At the HSE06@PBE level, a free-standing 2D crystal of ordered BiBr0.5I2.5 (remark: doubtful) shows an EA of 3.70 eV.
At the PBE+D3 level, ordered Sn0.5Ge0.5S2 in P2/m (remark: doubtful) shows an average electron effective mass of 0.51 mₑ.
At the SevenNet-l3i5 (machine-learned potential) level, FePdSi4 in R-3m shows an incompressibility of 138 GPa.
At the optB88-vdW level, an arsenic dopant on a tellurium site (As_Te) (next to 3 Hf) in Hf2ZrSe3Te3 in Cm (16.7% As) shows a density of states N(E) averaged over approximately EF ± 0.4 eV of 0.229 states/eV per atom.